Computed values

Ga2Al3PSb4 (#160); HSE06 hybrid DFT; computed smallest direct gap: 0.642 eV
Pd4Cu (#139); DFT (PBEsol); volume: 13.9 A^3/atom
Sc3Co2Ga (P4/mmm); WC; density of states within about 0.2 eV of the Fermi energy: 0.504 states/eV per atom; spin polarisation near the Fermi level: 32.44 %; highest spin magnetic moment among all atomic sites: 0.666 μ_B
Mg6In2N (#225); r2SCAN meta-GGA; lowest Γ-point phonon frequency excluding acoustic modes (imaginary reported as negative): 89.74 cm^-1